## melt-quenched amorphous InGaZnO4 (quench rate 270 K/ps), Zn atom (bonded to 5 O; 3.46 Å from the defect) at an O vacancy holding one H (charge +1; as H on metal; the missing O was bonded to 2 In and 2 Zn; nearest metals Zn at 2.0 Å, Zn at 2.0 Å, In at 2.1 Å, Zn at 3.2 Å and Ga at 3.3 Å)
r2SCAN results
remark: not checked against measurements; a learned potential made the glass; includes a lasting rearrangement of the glass; without the cell's charged background, about 0.2 eV higher per unit of positive charge; with the core hole its sign may differ
Zn 1s XPS binding energy shift (initial-state approximation) referenced to the mean of all Zn sites in the defect-free film: -0.20 eV
initial-state Zn 1s core-level shift (CLS) from the same atom's binding energy in the pristine structure: -0.23 eV

## α-quartz SiO2, N_O–C_O, charge 0, C1 symmetry, local vibrational mode: the 2nd highest of 2, shared by the defect's C and N, in a phonon gap
r2SCAN results
fractional contribution to the mode kinetic energy from a Si neighbour 1.86 Å away from the C of the defect: 0.03
angle between the c axis and the displacement of the defect C atom: 55 degrees